First-principles data

DFT-r2SCAN gives the (001) surface of Ge in P43212 (ending in half a plane of Ge over Ge, Ge, Ge and Ge, from the bulk band edges) an IP of 5.0 eV. Experimentally, Ge (Fd-3m) has an ionisation energy of 4.8 eV (300 K, photoelectric threshold). r2SCAN+U+rVV10 gives a (021) slab of MnC6O6N2H6S2F6 in P-1 (ON-terminated, with F beneath, from the bulk band edges) an EA of 2.4 eV. DFT-r2SCAN predicts that a (131) slab of Ba5LaO6 in C2/m (O-terminated, with Ba5LaO4 beneath) has an outward relaxation of surface O atoms relative to the slab center of -0.41 Å. r2SCAN+rVV10 gives a neutral Te vacancy in BiSbTe3 in P2/m (site 2n at 0.28 0.5 0.36, Te-rich) an E_f of 1.6 eV. DFT-r2SCAN predicts that a (210) slab of cubic strontium molybdate(IV) (terminated by 0.5 O (out of MoO2), with SrO beneath) has an E_vac − EF of 3.1 eV. r2SCAN+rVV10 with HSE06 band edges gives a Mg vacancy (V_Mg) in Mg4ZnSe5 in R3m (on the 3a site, fractional coordinates 0, 0, 0.4) a number of unpaired electrons (q = -1) of 1 and a number of unpaired electrons (q = -2) of 0.00. r2SCAN with HSE06 band edges gives H in an interstitial position (H_i) in SrVO2(SeO3)F in Pbca (remark: further charges may be stable) a number of unpaired electrons (q = +1) of 0.00 and a number of unpaired electrons (q = 0) of 1. DFT-HSE06 predicts that a random solid solution of Sr3VRuO7 in I4/mmm has a calculated energy gap of 0.6 eV.